crystal; space group; system; method; remark; result
Co3CuNi2; P3m1; -; MACE-MPA-0 (machine-learned potential); -; "elastic stiffness constant C44 80.02 GPa; Poisson's ratio (Hill) 0.292; longitudinal wave speed cL in a polycrystal 6.022 km s⁻¹; vt (polycrystal) 3.263 km s⁻¹; ΘD (elastic) 486.1 K"
HfMoNb; I4mm; -; DFT (PBEsol); -; E_f -0.05 eV/atom
trigonal BaMgAg2P2O8; P-3, no. 147; -; mBJ; -; conduction-band effective mass 0.50 m_0
monoclinic Zr5VC6; C2/m, no. 12; -2.25% biaxial strain in the (001) plane; DFT (PBEsol); -; volume 11.7 Å3/atom
hexagonal FeB2; P6/mmm, no. 191; -; DFT (PBEsol); -; "density of electronic states g(E) within roughly 0.2 eV on either side of the Fermi level 0.691 states/eV per atom; mean Fermi velocity ⟨vF⟩ 3.192 10⁵ m/s; degree of spin polarisation around EF -50.80 %; G_VRH 142.1 GPa; Young's modulus E in the Hill approximation 369.6 GPa; elastic stiffness constant C11 582.2 GPa"
A15 Nb3Si; -; -; DFT (PBEsol); -; density of electronic states g(E) within roughly 0.2 eV on either side of the Fermi level 1.304 states/eV per atom
trigonal Ge3Si2C; P3m1, no. 156; at 6 GPa; rMS-RPBEl; -; density of electronic states g(E) within roughly 0.4 eV on either side of the Fermi level 0.119 states/eV per atom
monoclinic Hf4ZrTi3O4; Cm, no. 8; +1.6% biaxial strain in the (010) plane, other dimensions held; DFT (r2SCAN); -; "mean nearest-neighbor separation 2.248 Å; shortest bond length from O to its first coordination sphere 2.179 Å; maximum first-shell bond length around oxygen 2.372 Å"
trigonal BaZnS2O8; P-3, no. 147; -; RS-DDH; -; calculated bandgap 8.98 eV
rhombohedral Na5InF8; R-3m, no. 166; started as C2/m; hybrid DFT (HSE06); -; volume 15.1 Å3/atom
orthorhombic CrPd3As2; Ibam, no. 72; -; DFT (PBEsol); -; E_f -0.26 eV/atom
orthorhombic MnAsSiO; Pmma, no. 51; -; PET-OMat-S (machine-learned potential); "not the ground state; doubtful: it relaxed to a cell whose proportions differ from the given one's by over 8%"; volume 15.7 Å3/atom